Ag12Sn3Sb (Pmm2), neutral Sn vacancy (site 1 of 3), 32-atom cell, from the pure elements by PBEsol (remark: doubtful) -> defect formation energy 1.46 eV